At the r²SCAN level, SnS2O8 (space group C2/m) (remark: doubtful: it includes the strain energy of another functional's geometry) shows a ΔHf of -1.40 eV/atom. As measured, SnS2O8 (phase not stated) has a formation enthalpy of -389.4 kcal/mol (298 K).
At the MACE-MPA-0+D3(BJ) (machine-learned potential) level, MgSnO2 (space group I4mm) shows a bulk modulus B0 of 79 GPa.